{"compound": "first transition state in the aqueous cleavage of the Ti-N bond of Ti(NH2)3-NHTi(NH2)3 (a cluster model of a nitrogen-rich nitride of Ti) by H2O2 (keeping its O-O bond)", "system": "3 further explicit waters, etchant at 1 mol/L, a path on which the metal first binds the new group; at this point: Ti-O forms and H transfer", "method": "ωB97M-V/SMD//B3LYP-D4", "Ti-N WBO (bond to leaving group)": 0.46, "IAO partial charge of the central Ti [e]": 1.28, "IAO charge on the leaving N [e]": -0.93, "Wiberg index for the partially formed Ti-O bond": 0.12}
{"compound": "intermediate in the aqueous cleavage of the Ti-N bond of Ti(OOH)(OH)2-NHTi(OH)3 (a cluster model of titanium nitride in peroxide) by F⁻", "system": "3 further explicit waters, etchant at 1 mol/L, a path on which the metal first binds the new group; at this point: with the bond whole and a new group other than water on the metal", "method": "ωB97M-V/SMD//B3LYP-D4", "Ti-N WBO (bond to leaving group)": 0.42, "IAO partial charge of the central Ti [e]": 1.39, "IAO charge on the leaving N [e]": -0.97, "Ti–F Wiberg index for the newly created bond": 0.60}
{"compound": "second transition state in the aqueous cleavage of the Ti-N bond of Ti(OH)3-NHTi(OH)3 (a cluster model of the oxidised surface of a nitride of Ti) by HF2⁻", "system": "3 further explicit waters, etchant at 1 mol/L, a path on which the metal first binds the new group; at this point: Ti-F forms", "method": "ωB97M-V/SMD//B3LYP-D4", "Ti-N WBO (bond to leaving group)": 0.48, "IAO partial charge of the central Ti [e]": 1.45, "IAO charge on the leaving N [e]": -0.97, "Wiberg index for the partially formed Ti-F bond": 0.04}
{"compound": "first transition state in the aqueous cleavage of the Ti-N bond of Ti(NH2)3-NHTi(NH2)3 (a cluster model of a nitrogen-rich nitride of Ti) by HF", "system": "3 further explicit waters, etchant at 1 mol/L, a path on which the metal first binds the new group; at this point: Ti-F forms", "method": "ωB97M-V/SMD//B3LYP-D4", "Ti-N WBO (bond to leaving group)": 0.47, "IAO partial charge of the central Ti [e]": 1.29, "IAO charge on the leaving N [e]": -0.94, "Wiberg index for the partially formed Ti-F bond": 0.04}
{"compound": "intermediate in the aqueous cleavage of the Ti-N bond of TiF3-NH2 (a cluster model of the oxidised surface of a nitride of Ti) by F⁻", "system": "3 further explicit waters, etchant at 1 mol/L, a path on which the metal first binds the new group; at this point: with the bond whole and a new group other than water on the metal", "method": "ωB97M-V/SMD//B3LYP-D4", "Ti-N WBO (bond to leaving group)": 0.28, "IAO partial charge of the central Ti [e]": 1.59, "IAO charge on the leaving N [e]": -0.80, "Ti–O Wiberg index for the newly created bond": 1.01}